Calculated properties

formula  space group  case  functional  remark  result
Si(001)-(2×1) with all other surface sites capped by H  -  reaction PH2C(CH3)3(g) → PHC(CH3)3* + H* (dissociative adsorption) at the two atoms of one dimer (bare Si and bare Si), 2.36 nm² slab cell  transition-state theory on rev-vdW-DF2//r2SCAN+rVV10  r2SCAN+rVV10 missed its lab check on barriers  log10 of the rate constant in s⁻¹ from the adsorbed state at 400 °C 9.3; log10 of the rate constant in s⁻¹ from the adsorbed state at 600 °C 10.1; log10 of the rate constant in s⁻¹ from the adsorbed state at 800 °C 10.7; log10 of the rate constant in s⁻¹ from the adsorbed state at 1000 °C 11.1
rhombohedral LAO  -  v_O, charge +2, atom: O with 2 Al at 1.77 to 1.89 Å and 4 La at 2.58 to 2.87 Å, 3.8 Å from the defect  HSE06 ΔSCF on r2SCAN geometries  such values missed their lab check  O 1s binding energy shift with respect to the pristine bulk 0.68 eV
Ge(100)-(2×1) with two H per dimer, one on each dimer atom  -  SiH2Cl2 adsorbed, supercell area 1.28 nm², p_gas = 10 Pa  transition-state theory on ωB97M-V//r2SCAN+rVV10  not checked against measurements  lg θeq for molecular adsorption at 250 °C, with no reactions considered -8.4
Nb (niobium)  Im3̄m  freestanding 1.15 nm (111) film, 12-layer slab  DFT (r2SCAN)  not checked against measurements; magnetic here, unlike the bulk, perhaps spuriously  energy per atom relative to the bulk crystal at 0 K 0.488 eV per atom; excess energy per unit nominal surface area at 0 K 2.46 J/m^2
amorphous Ga₂O₃ (a-Ga₂O₃)  -  Ga atom (bonded to 5 O at 1.81 to 2.03 Å), non-defective cell, melt-quench realization 1  DFT (r2SCAN)  such values missed their lab check; a learned potential made the glass; the sign means little, as η is near 1  C_Q(⁷¹Ga) -10.5 MHz; EFG asymmetry parameter η 0.90
amorphous InGaZnO₄ (a-InGaZnO₄)  -  O atom (bonded to 3 In; 3.19 Å from the defect) at an O vacancy holding one H (charge -1; as H on metal; the missing O was bonded to 2 In and 1 Ga; nearest metals In at 1.9 Å, In at 2.5 Å, Ga at 3.1 Å, Ga at 3.7 Å and Ga at 3.8 Å)  DFT (r2SCAN)  such values missed their lab check; a learned potential made the glass; it may ionize in a larger cell; metals trap two of the electrons, and in HSE06 such forms are almost never as stable as charge +1; the sign means little, as η is near 1  ¹⁷O C_Q 5.08 MHz; EFG asymmetry parameter η 0.96
amorphous indium gallium oxide with an atomic In:Ga ratio of 2:1  -  In atom (bonded to 6 O at 2.06 to 2.37 Å), non-defective cell, melt-quench realization 1  r2SCAN with semicore states  such values missed their lab check, which had only other elements; a learned potential made the glass  nuclear quadrupole interaction constant C_Q(¹¹⁵In) -264 MHz
(101)-oriented alpha-cristobalite SiO₂ with 4.9 Q3 Si-OH surface sites per nm²  -  band of the O-H stretch of hydrogen-bonded OH bonded to Si (one mode per cell) at the reacting site after the step O-HfCl3* + NH3 → O-HfCl2(NH2)* + HCl (earlier: HfCl4 binds at O-H and loses Cl as HCl), lateral cell size 1.6 nm²  DFT (PBEsol)  not checked against measurements; the product may have lower forms  IR intensity per cell with the field normal to the surface 410 km/mol
P on In's site near the interface of Al2O3 on In-terminated InP(001)  -  0.9 Å into the InP from interface 1, the upper cation-terminated (001) face of InP against Al2O3, at a site bonded to 3 O + 2 P  hybrid DFT (HSE06)  one site in one model; this method missed its lab check  P3̄1 Fermi contact hyperfine constant A_iso of the most spin-polarized atom, charge state -1 334.1 MHz
amorphous oxide with a metal composition of In:Ga:Zn = 1:4:1  -  Zn atom (bonded to 4 O at 1.88 to 1.96 Å), non-defective cell, melt-quench realization 1  HSE06 on r2SCAN geometries  such values missed their lab check; a learned potential made the glass  ⁶⁷Zn C_Q -15.6 MHz
gas-phase formation of a rearranged NiPr₂⁺ ion via e⁻ + ZnH(NiPr₂) → ZnH + NiPr₂⁺ + 2e⁻  -  -  PBE0-D3(BJ)//ωB97X-D3(BJ)  not checked against measurements  thermodynamic threshold (T = 0 K) 8.10 eV
amorphous MoO₃ with 4.1 OH/nm² (model of the native oxide on Mo)  -  reaction Ru(chd)(CO)3 → Ru(chd)(CO)2* + CO (Ru(chd)(CO)3 = tricarbonyl(1,3-cyclohexadiene)ruthenium), supercell area 1.46 nm², p_gas = 10 Pa  transition-state theory on HSE06-D3(BJ)//r2SCAN+rVV10  r2SCAN+rVV10 missed its lab check on sticking probabilities; from a constrained structure, not a true saddle; one patch of a glass that a learned potential made; with estimated vibrations  log10 of the reaction probability per surface collision at 250 °C -8.2
isolated Br⁰–Sr⁰ atom pair  -  most stable electronic state found within the spin-unrestricted approach  scalar-relativistic PBE0  unlike r2SCAN's  difference between the numbers of majority- and minority-spin electrons at 1.3 Å 1
the gas-phase dissociative ionization e⁻ + AlH2(NEtMe2) → AlH(NEtMe2)⁺ + H + 2 e⁻  -  -  CCSD(T)//ωB97X-D3(BJ)  not checked against measurements  thermodynamic threshold (T = 0 K) 8.64 eV
alpha-aluminum oxide  -  Ru_Al, M_tot = 2 μ_B at q = -3, M_tot = 1 μ_B at q = -4, metastable state at q = -3  hybrid DFT (HSE06)  one charge is never the lowest (negative U); an unsure charge correction; such energies were too low in their lab check  vertical electron photoionization energy of the defect in charge state -4 3.26 eV; vertical emission energy for radiative hole capture at charge state -4 4.85 eV
gaseous Mo(CO)5(OH2)  -  name: aquapentacarbonylmolybdenum  ωB97X-D3(BJ)  -  net Hirshfeld charge on the Mo atom 0.20 e; minimum Hirshfeld charge on a single CO ligand -0.15 e; max. signed Hirshfeld charge on one CO ligand -0.04 e; Hirshfeld charge on the aqua ligand 0.19 e
bare W(110)  -  reaction HfCp2Me2 → C12H15Hf* + H* (by C-H scission; HfCp2Me2 = bis(cyclopentadienyl)dimethylhafnium), 1.13 nm² cell, gas at 10 Pa  transition-state theory on r2SCAN+rVV10  this method missed its lab check on sticking probabilities; a higher saddle may lie on the way; a lower path may exist; other bonds change too; the adsorbed molecule has a nearly broken bond; with estimated vibrations  base-10 logarithm of the per-site net rate in s⁻¹ at 150 °C, assuming no competing reactions -18.3; base-10 logarithm of the per-site net rate in s⁻¹ at 250 °C, assuming no competing reactions -12.2; base-10 logarithm of the per-site net rate in s⁻¹ at 350 °C, assuming no competing reactions -8.1; base-10 logarithm of the per-site net rate in s⁻¹ at 450 °C, assuming no competing reactions -5.1
an isolated pair of neutral S and Cs atoms  -  lowest electronic state found, spin-unrestricted  scalar-relativistic MP2  unlike r2SCAN's  difference between the numbers of majority- and minority-spin electrons at 0.45 Å 3; difference between the numbers of majority- and minority-spin electrons at 0.6 Å 3
an O vacancy holding one H in amorphous In-Ga-Zn oxide (In:Ga:Zn = 2:3:1)  -  mean over sites, Fermi level at the conduction band minimum, against ½O2 and ½H2  HSE06 (relaxed in HSE06)  a learned potential made the glass; not checked against measurements; some of its traps are shallow in r2SCAN, and may ionise in a larger cell  E_f (q = -1) 4.41 eV
single H₂O molecule on suspended graphene with a one-ring hexavacancy whose 6 edge carbons are substituted by nitrogen  -  -  HSE06-D3(BJ) on r2SCAN+rVV10 geometries  r2SCAN+rVV10 missed its lab check on the few such cases measured  physical adsorption energy (negative = energetically favorable) -0.530 eV
Cl-substituted β-Ga₂O₃ (C2/m, Cl on O sites, Cl/(Cl+O) = 5.56 at.%, 3.2×10²¹ cm⁻³)  -  periodic array of neutral dopants, site beside 3 Ga (1 of them tetrahedral), at the undoped r2SCAN lattice, no spin-orbit coupling  DFT (r2SCAN)  not checked against measurements  Fermi energy measured from the bottom of the conduction band 1.803 eV
the gas-phase dissociative ionization e⁻ + TeH(OEt) → TeH⁺ + OEt + 2 e⁻  -  -  ωB97M-V//ωB97X-D3(BJ)  not checked against measurements; a structure keeps a stray imaginary mode  thermodynamic threshold (T = 0 K) 10.99 eV
gaseous (dimethylamino)silane (SiH3(NMe2))  -  N atom (bonded to 2 C and Si), gas phase, single molecule  HSE06 ΔSCF on r2SCAN+rVV10 geometries  -  nitrogen 1s ionisation energy referred to the vacuum level and calibrated against one measured line 404.37 eV; N 1s chemical shift referenced to the nitrogen atom bonded to 3 H in the free NH₃ molecule -1.15 eV
F_O in amorphous In-Ga-Zn-O (In:Ga:Zn = 2:1:2)  -  Fermi level at the conduction-band minimum, relative to ½F₂ and ½O₂  DD-PBE0  a learned potential made the glass; not checked against measurements; some sites trap no further electrons; some of its traps are shallow in r2SCAN, and may ionise in a larger cell  root-mean-square deviation of the formation energy from its site average, charge -1 0.55 eV
Ruddlesden-Popper phase Ba₂ZrO₄  -  fully optimized at 0 GPa  HSE06 on r2SCAN+rVV10 geometries  not checked against measurements  energy relative to 1 perovskite BaZrO3 + 1 rock-salt BaO -175.0 meV per formula unit
baddeleyite-type hafnia  -  Irᵢ, spin state with total moment 1 μB for defect charge +4 and 0 μB for defect charge +3  DD-r2SCAN + one-dimensional multiphonon theory with HSE06 coupling  an unsure charge correction; the host also self-traps holes; the repulsion is overstated; such values missed their lab check badly, and real capture can be far faster  hole capture cross-section σp at room temperature via direct multiphonon emission, defect charge q = +3 before capture 2.8e-22 cm²
gaseous Ru(dmae)2  -  name: bis(2-dimethylaminoethoxo)ruthenium  B2GP-PLYP-D3(BJ)//ωB97X-D3(BJ)  not checked against measurements; a ground state's spin is unsure; spin-contaminated  adiabatic ionization potential 5.70 eV
transfer of one iodine atom from SiI₃N(C(CH₃)(NCH₃))(CH₃)* to the Si-terminated (011) face of RhSi (MnP structure, b < a < c) to leave SiI₂N(C(CH₃)(NCH₃))(CH₃)*  -  -  harmonic transition-state theory on r2SCAN+rVV10//rev-vdW-DF2  the same calculation in rev-vdW-DF2 missed its lab check on barriers; a lower, chelated state may have been missed  log10 kf(200 °C) in s⁻¹ 11.7; log10 kf(300 °C) in s⁻¹ 11.8; log10 kf(400 °C) in s⁻¹ 11.9
polar Pca2₁ phase of HfO₂ with 12.5 cat.% B and compensating vacancies on 3.12% of O sites  -  zero pressure, single Hf₂₈B₄O₆₂ SQS realization, uniform (no nucleation or domain walls) switching through the tetragonal phase  HSE06 on r2SCAN+rVV10 geometries  the tetragonal structure is no minimum here, so the path may pass by others  computed VBM–CBM gap (at the transition state) 5.80 eV
cubic Laves phase Pt₂La  -  r2SCAN-relaxed structure  LAK + Boltzmann transport with a constant mean free path  the same calculation in r2SCAN missed its lab check  1/(e·abs(mean RH)) at 295 K 0.376 ×10²² cm⁻³; ratio of Hall mobility to mean free path (in nm) at 295 K 6.55 cm2/V·s
the aqueous cleavage of the Si-O bond of Si(OSi(OH)3)2(OH)-OSi(OH)3 (a cluster model of SiO2) by OH⁻  -  3 further explicit waters, etchant at 1 mol/L, associative path  ωB97M-V/SMD//B3LYP-D4  this method missed its lab check; in ωB97M-V/SMD it lies below a neighboring minimum, so is no barrier from that side  G(TS1) − G(separated reactants) for Si–O formation at 25 °C 13.9 kJ mol⁻¹; ΔG of TS2 vs. separated reactants (H transfer, 25 °C) 8.3 kJ mol⁻¹
m-ZrO₂ (111) slab in vacuum (P21/c, 5 cation layers)  -  no adsorbates  PBEsol on r2SCAN+rVV10 geometries  not checked against measurements  surface formation energy (mean of both faces) 1.28 J/m^2; ΔE_tot w.r.t. the bulk P21/c phase 395.6 meV per cation; absolute electrostatic potential energy difference between the vacuum regions on either side of the slab 0.00 eV